Within PBEsol on HSE06 geometries, the Sc–Lu complex (Sc_{Hf}–Lu_{Hf}) in monoclinic HfO2 (charge -1, spin 1/2, about C1 symmetry, nucleus: O with 3 Hf at 2.04 to 2.19 Å, 2.71 Å from the atom with the most spin) (remark: this charge is never the stable one) is found to have an isotropic part of the ¹⁷O hyperfine tensor of -6.96 MHz, an axial component of the ¹⁷O hyperfine tensor, (A∥ − A_iso)/2 of -11.6 MHz and an atomic spin population (Voronoi partitioning) of 0.073 electrons.
Within r2SCAN on HSE06 geometries, Tc on Zn's site in wurtzite ZnO in P63mc (charge +2, spin 1/2, about Cs symmetry, nucleus: O with 3 Zn at 2.02 Å and 1 Tc at 2.09 Å, 2.09 Å from the atom with the most spin) (remark: the ground state is unsure; rough, as it's sensitive to the k-mesh; in a test radical the isotropic part was over 25% off the all-electron value) is found to have an isotropic part of the ¹⁷O hyperfine tensor of -4.46 MHz and an axial component of the ¹⁷O hyperfine tensor, (A∥ − A_iso)/2 of -5.74 MHz.